{"compound": "Ba2Zn4AlSi3", "space_group": "P-4m2", "method": "DFT (r2SCAN)", "mean net atomic charge of Ba from Bader analysis [e]": 1.20, "mean net atomic charge of Zn from Bader analysis [e]": -0.15, "mean net atomic charge of Al from Bader analysis [e]": 0.52, "mean net atomic charge of Si from Bader analysis [e]": -0.77}